DFT results

Ni8Ag5ZnIn16 in P3m1 by r²SCAN → bulk modulus B 97 GPa
Zr2Si2SbTe in P4/nmm by r²SCAN → bulk modulus B 101 GPa
rubidium lead oxide (Rb₄PbO₄) in No. 2 by r²SCAN → bulk modulus B 32 GPa
Ti₇Ta₂Sn₂C₆As₂ in No. 166 by r²SCAN → bulk modulus B 176 GPa
Cs2AuTl2In4 in I4/mmm by GGA-PBEsol → bulk modulus B 17 GPa
Fe-Co compound FeCo₂ in No. 139 by r²SCAN → bulk modulus B 200 GPa
Sc₈ThSi₂S₉ in No. 12 by r²SCAN → bulk modulus B 74 GPa
MgBe₃TeSe₃ in No. 31 by r²SCAN → bulk modulus B 65 GPa
NaGeNbO5 in P21/c by r²SCAN → bulk modulus B 81 GPa
ScHf₅O₁₁(OH) in No. 14 by r²SCAN → bulk modulus B 188 GPa
YTeCl in No. 62 by r2SCAN+rVV10 → bulk modulus B 32 GPa
potassium actinium telluride (KAcTe₂) in No. 166 by r2SCAN+rVV10 → bulk modulus B 27 GPa
copper zinc aluminum selenide (CuZn₆AlSe₈) in No. 216 by r2SCAN+rVV10 → bulk modulus B 68 GPa
AgInSi₂O₆ in No. 15 by r²SCAN → bulk modulus B 121 GPa
Zn₂H₂O in No. 119 by r²SCAN → bulk modulus B 25 GPa
KHf₄Nb₈C₈Se₈ in No. 156 by r²SCAN → bulk modulus B 55 GPa
zinc beryllium selenide (ZnBeSe₂) in No. 122 by r²SCAN → bulk modulus B 72 GPa
lead lanthanum oxide (Pb₂La₂O₇) in No. 227 by r2SCAN+rVV10 → bulk modulus B 151 GPa
Ga2Te3 in Fd-3 by r2SCAN+rVV10 → bulk modulus B 26 GPa
Hf-Zr-Fe-Co compound Hf₂Zr₄Fe₉Co₃ in No. 164 by r²SCAN → bulk modulus B 147 GPa
ordered Sn₀.₇₅Ge₀.₂₅O₂ in No. 15 by r²SCAN → bulk modulus B 212 GPa
Mg4NiRh6As6 in P42/mmc by r²SCAN → bulk modulus B 146 GPa
MgCoHfO4 in P4122 by r2SCAN+U → bulk modulus B 155 GPa
AlVSiO6 in I-42d by r²SCAN → bulk modulus B 62 GPa
La₅Zn₃P₃O₅Br₂ in No. 129 by r²SCAN → bulk modulus B 45 GPa
cavoite (CaV₃O₇) by r2SCAN+U → bulk modulus B 59 GPa
Ni₄In₂RhRuO₁₂ in No. 1 by r²SCAN → bulk modulus B 186 GPa
Cs4Ta7Se14 in Pm by r²SCAN → bulk modulus B 47 GPa
indium gallium sulfide (InGa₂S₃) in No. 15 by r2SCAN+rVV10 → bulk modulus B 34 GPa
Zr-Sn compound Zr₂Sn in No. 189 by r²SCAN → bulk modulus B 112 GPa
Cs₃Ga₂BTe₂S₄ in No. 15 by r2SCAN+rVV10 → bulk modulus B 17 GPa
Pd2PtCu4 in R-3m by r²SCAN → bulk modulus B 184 GPa